Calculated properties

- Ag3Cu (space group P63/mmc), (10-10) surface, 9.7 Å film: DFT (PBEsol) work function φ 4.51 eV
- orthorhombic ordered BaIn0.5Ga1.5 (space group No. 69), V_Ga^0 defect (site 2 of 2), supercell of 24 atoms: r2SCAN meta-GGA mean outward displacement of first-shell atoms from the defect site 0.163 angstrom, largest displacement magnitude among host-lattice atoms 0.224 angstrom
- RhPtNi2Ge2 (space group P4mm), neutral Rh-on-Ni antisite, 24-atom cell, from the pure elements: DFT (PBEsol) E_f 0.42 eV
- monoclinic GaAl3P2Sb2(010) slab (space group No. 8), thickness t = 4.1 Å: DFT (PBEsol) γ_surf 0.57 J/m^2